Computed values

MnGaO3 (P63/mmc) was studied in r2SCAN meta-GGA, where its density of states within about 0.2 eV of the Fermi energy equals 0.236 states/eV per atom, its spin polarization ratio near the Fermi energy equals 100 % and its max. atomic spin moment ms equals 3.911 μB.